Simulation summary

Sc2CoPd (P4/mmm) by r2SCAN meta-GGA -> site moments (Sc) -0.16 μB, site moments (Co) 1.40 μB, site moments (Pd) 0.05 μB
Zr6ZnBi (Pm-3) by r2SCAN meta-GGA -> site moments (Zr) 0.09 μB
Sr2PuRuO6 (P21/c) by r2SCAN meta-GGA -> site moments (Pu) 3.45 μB, site moments (Ru) -1.08 μB
Ag2CoV2Se6 (C2/m) by r2SCAN meta-GGA -> site moments (Co) 0.18 μB, site moments (V) 1.53 μB
Cs2MgVF6 (Fm-3m) by r2SCAN+U -> site moments (V) 2.35 μB
Ba7Fe(BO3)6 (R-3) by r2SCAN+U -> site moments (Fe) 4.02 μB
turquoise (CuAl6(PO4)4(OH)8·4H2O) by r2SCAN meta-GGA -> site moments (Cu) 0.69 μB
Cu2MoBr6 (C2/m) by r2SCAN+U+rVV10 -> site moments (Cu) 0.30 μB
La3PuO4Cl4 (Pmm2) by r2SCAN+U -> site moments (Pu) 4.41 μB
KYVCl6 (P-31c) by r2SCAN+U+rVV10 -> site moments (V) 2.50 μB
titanium(III) bromide (P-1) by r2SCAN+U+rVV10 -> site moments (Ti) 0.89 μB
CoPa2S6 (P21/c) by r2SCAN meta-GGA -> site moments (Co) 0.92 μB, site moments (Pa) 0.07 μB
Tl2LaCeS4 (P2/m) by r2SCAN+rVV10 -> site moments (Ce) 0.99 μB
Rb3Ce2PaSe6 (C2/m) by r2SCAN+rVV10 -> site moments (Ce) 1.13 μB, site moments (Pa) 1.29 μB
LaCo2Al2B (P4/mmm) by r2SCAN meta-GGA -> site moments (La) 0.04 μB, site moments (Co) 0.78 μB, site moments (B) -0.03 μB
Mn3Cr(PO4)4 (Pm) by r2SCAN+U -> site moments (Cr) -2.39 μB
La5AgPb3 (P63/mcm) by r2SCAN meta-GGA -> site moments (Pb) -0.06 μB
ScCoNi (Imma) by r2SCAN meta-GGA -> site moments (Sc) -0.26 μB, site moments (Co) 1.43 μB, site moments (Ni) 0.24 μB
KRhUS3 (Cmcm) by r2SCAN meta-GGA -> site moments (Rh) -0.23 μB, site moments (U) 1.32 μB
ordered Zr0.5Ti0.5Zn2 (F-43m) by r2SCAN meta-GGA -> site moments (Zr) 0.49 μB, site moments (Ti) 1.36 μB
EuSi6ON8 (Imm2) by r2SCAN meta-GGA -> site moments (Eu) 6.80 μB
Rb2LiEuI6 (Fm-3m) by r2SCAN+rVV10 -> site moments (Eu) 6.45 μB, site moments (I) -0.06 μB
Sr4BiTe3 (Pm-3m) by r2SCAN+rVV10 -> site moments (Bi) 0.06 μB
Ag5Mn2F12 (C2/m) by r2SCAN+U -> site moments (Mn) 3.28 μB